Computed values

formula	space group	measured	theory	remark	result
silicon(IV) oxide	C2	SiO2 (crII): formation enthalpy -910.7 kJ/mol, or -3.1463 eV/atom (298.15 K)	PBE	-	formation energy per atom -2.75 eV/atom
Zn3MgGeO6	R3m	-	rigid-ion Morse (force field)	without LO-TO splitting	ω_max(Γ) 831 cm-1
Co6WNb	P-6m2	-	AM05	-	DOS within ~0.2 eV of EF 0.933 states/eV per atom
hexagonal close-packed technetium	-	-	WC+SOC	-	DOS within ~0.2 eV of EF 0.961 states/eV per atom; average electron speed at the Fermi level 5.112 10⁵ m/s